First-principles data

single Zr adatom at an A step (with a square microfacet) of Al(111) by r2SCAN+rVV10 (remark: the adatom is metastable, as it's lower once it enters or rearranges the surface) → minimum Al distance at the step's foot 2.72 Å, unsigned Hirshfeld atomic spin moment at the foot of the step 0.00 μ_B